Compound & Symmetry & Method & Remark & E$_{mix}$ (ref. Zn$_2$AsBr and Zn$_2$PBr, both P2) [meV per atom] \\
\hline
Zn$_6$AsP$_2$Br$_3$ & P2 & DFT (PBEsol) & doubtful: the cell and its end members may not have kept one structure & -5.992 \\